{"formula": "CSi7", "sg": "P-4m2", "case": "-1.5% uniaxial strain along [110]", "xc": "MEAM (force field)", "atomic volume [A^3/atom]": 17.4}
{"formula": "Mg2Hg5S5Se2", "sg": "Cm", "xc": "r²SCAN", "average electron effective mass [m₀]": 0.07}